When monoclinic Al<sub>2</sub>B<sub>3</sub>As<sub>4</sub>P [Cm] is calculated with GGA-PBEsol, the enthalpy of mixing ΔH<sub>mix</sub> from the Cm end members Al<sub>2</sub>B<sub>3</sub>P<sub>5</sub> and Al<sub>2</sub>B<sub>3</sub>As<sub>5</sub> is 12.41 meV per atom.

We ran GGA-PBEsol on Al2B3As3P2 [Cm] and found that its enthalpy of mixing ΔH<sub>mix</sub> from the Cm end members Al<sub>2</sub>B<sub>3</sub>P<sub>5</sub> and Al<sub>2</sub>B<sub>3</sub>As<sub>5</sub> is 21.65 meV per atom.